Simulation summary

r²SCAN predicts that SrMg2SnGe (strontium magnesium tin germanide) [I4mm] has a field gradient Vzz (Sr) of 1.68 ×10²¹ V/m², a field gradient's asymmetry (Sr) of 0.00, a quadrupole coupling size (Sr) of 12.4 MHz, a highest NQR line (Sr) of 2.06 MHz, a field gradient Vzz (Mg) of 0.24 ×10²¹ V/m² and a field gradient's asymmetry (Mg) of 0.69.

HSE06 predicts that BaSrAuI (barium strontium gold iodide) [R3m] has a calculated least direct gap of 0.23 eV, a calculated band gap with spin-orbit coupling of 0.07 eV and a calculated least direct gap with spin-orbit coupling of 0.10 eV.